Calculated properties

compound, space group, case, theory, result, observed
aluminum vanadium oxide Al₂VO₄, I4̄2d, -, r2SCAN+U, density 4.18 g/cm³; energy above competing phases 44 meV/atom, -
yttrium nickel hafnium nitride Y₃NiHfN₅, P2₁/c, -, DFT-r2SCAN, density 7.53 g/cm³; energy above competing phases -6 meV/atom; cohesive energy 6.36 eV/atom, -
SrCaCrTiO₆, C2/c, -, r2SCAN+U, density 4.79 g/cm³; energy above competing phases 44 meV/atom, -
La3InO6, R3, -, DFT-r2SCAN, density 6.46 g/cm³; energy above competing phases 89 meV/atom; cohesive energy 6.27 eV/atom, -
copper tungsten oxide Cu₄WO₅, P4₂/mcm, -, DFT-r2SCAN, density 6.70 g/cm³; cohesive energy 4.97 eV/atom; states at Fermi level 0.076 per eV per atom, -
CuAuTa2Se5, P21/m, no spin, r2SCAN+rVV10, density 8.78 g/cm³; cohesive energy 4.89 eV/atom; states at Fermi level 0.315 per eV per atom, -
titanium vanadium carbide TiV₃C₄, R3̄m, -, DFT-r2SCAN, density 5.62 g/cm³; energy above competing phases 51 meV/atom; cohesive energy 6.79 eV/atom; states at Fermi level 0.50 per eV per atom, -
Cu2AgP2, P21/c, -, r2SCAN+rVV10, density 6.56 g/cm³; energy above competing phases 91 meV/atom; cohesive energy 3.73 eV/atom; states at Fermi level 0.25 per eV per atom, -
SrTeF₆, P2₁/c, -, DFT-r2SCAN, density 4.69 g/cm³; energy above competing phases 1 meV/atom; cohesive energy 4.17 eV/atom, -
platinum indium telluride PtIn₂Te₅, P3̄m1, -, r2SCAN+rVV10, density 7.76 g/cm³; energy above competing phases 44 meV/atom; cohesive energy 3.37 eV/atom; states at Fermi level 0.31 per eV per atom, -
zirconium cobalt germanide ZrCo₃Ge₃, I4/mmm, -, DFT-r2SCAN, density 8.31 g/cm³; energy above competing phases 114 meV/atom; cohesive energy 4.75 eV/atom; states at Fermi level 0.38 per eV per atom, -
scandium magnesium titanium antimonide ScMg₃TiSb₄, Pm, -, r2SCAN+rVV10, density 4.83 g/cm³; energy above competing phases 109 meV/atom; cohesive energy 3.41 eV/atom; states at Fermi level 0.20 per eV per atom, -
HfMo4C5, R-3m, -, DFT-PBEsol, density 9.89 g/cm³; energy above competing phases 36 meV/atom; states at Fermi level 0.23 per eV per atom, -
zirconium selenide ZrSe₃, P2₁/m, -, r2SCAN+rVV10, density 5.66 g/cm³; cohesive energy 4.76 eV/atom, -
scandium vanadium oxide ScVO₄, P2/c, -, DFT-r2SCAN, density 4.34 g/cm³; cohesive energy 6.43 eV/atom, ScVO4 (I41/amd): density = 3600 kg/m³
copper zirconium niobium oxide CuZrNbO₅, P2₁/c, NSP calculation, r2SCAN+rVV10, density 5.73 g/cm³; cohesive energy 6.65 eV/atom, -
indium gallium vanadium oxide InGaV₂O₆, P3̄m1, -, r2SCAN+U, density 5.60 g/cm³; energy above competing phases 58 meV/atom, -
AlGe₅Bi₂, Cm, -, r2SCAN+rVV10, density 6.55 g/cm³; energy above competing phases 54 meV/atom; cohesive energy 3.59 eV/atom; states at Fermi level 0.11 per eV per atom, -
calcium nickel nitride CaNiN, P4/mmm, -, DFT-r2SCAN, density 4.22 g/cm³; cohesive energy 4.57 eV/atom, -
CaIn2TiO6, R3, -, DFT-r2SCAN, density 5.52 g/cm³; energy above competing phases 95 meV/atom; cohesive energy 5.41 eV/atom, -
zinc aluminum tin oxide ZnAl₂SnO₆, Cm, -, r2SCAN+rVV10, density 5.43 g/cm³; energy above competing phases 59 meV/atom, -
Ga₂Sn₂O₇(N₂O), P2₁, -, r2SCAN+rVV10, density 5.30 g/cm³; energy above competing phases 89 meV/atom; cohesive energy 4.79 eV/atom, -
intermetallic ScPd₄Ga₃, R3, -, DFT-r2SCAN, density 9.17 g/cm³; energy above competing phases 1 meV/atom; cohesive energy 4.40 eV/atom; states at Fermi level 0.22 per eV per atom, -
GeTaS₄, Amm2, -, r2SCAN+rVV10, density 4.79 g/cm³; energy above competing phases 33 meV/atom; cohesive energy 4.89 eV/atom; states at Fermi level 0.14 per eV per atom, -
vanadium molybdenum manganese boride VMo₂MnB₈, R3m, -, DFT-PBEsol, density 6.44 g/cm³; energy above competing phases 27 meV/atom; states at Fermi level 0.29 per eV per atom, -
La2WN4, Aea2, no spin, DFT-r2SCAN, density 8.40 g/cm³; cohesive energy 6.36 eV/atom, -
CrSiO₃, Fmmm, -, r2SCAN+U, density 3.34 g/cm³; energy above competing phases 90 meV/atom, -
NbMoMn₄InSn, P4/mmm, -, DFT-r2SCAN, density 8.12 g/cm³; energy above competing phases 60 meV/atom; cohesive energy 3.85 eV/atom; states at Fermi level 0.49 per eV per atom, -
NaMgScWO₆, P2₁, -, DFT-r2SCAN, density 5.73 g/cm³; energy above competing phases 21 meV/atom; cohesive energy 6.04 eV/atom, -
copper iron fluoride Cu₂FeF₆, P2₁/c, -, r2SCAN+U, density 4.73 g/cm³; energy above competing phases 30 meV/atom, -
barium lanthanum copper fluoride BaLaCuF₇, P1, -, DFT-r2SCAN, density 5.43 g/cm³; cohesive energy 5.18 eV/atom, -
intermetallic CoNi₂Zn, Fm3̄m, -, DFT-r2SCAN, density 8.86 g/cm³; energy above competing phases 88 meV/atom; cohesive energy 3.93 eV/atom; states at Fermi level 0.68 per eV per atom, -